Simulation summary

Compound & Space group & System & Method & Lowest optical phonon at the zone centre (negative if imaginary) [cm⁻¹] \\
\hline
monoclinic CaCdSi₂O₆ & C2/c, No. 15 & - & SevenNet-0 (machine-learned potential) & 72.01 \\
KLaTi2O6 & Amm2 & - & SevenNet-0+D3(BJ) (machine-learned potential) & 53.71 \\
rhombohedral InSbSe₂Te & R3m, No. 160 & biaxial ε∥ = -2%, (0001) plane & PBE+D3(BJ) & 43.67 \\
CuPt-ordered In₀.₅Ga₀.₅Sb & R3m, No. 160 & biaxial ε∥ = -1.2%, (0001) plane & PET-OMat-S (machine-learned potential) & 31.16 \\